Formula; Symmetry; Functional; Result
ordered Hf0.5Ti0.5F4; P2; SevenNet-l3i5+D3(BJ) (machine-learned potential); atomic volume 14.6 Å3/atom
PtAl3; C2/m; LDA; DOS within ~0.2 eV of EF 0.327 states/eV per atom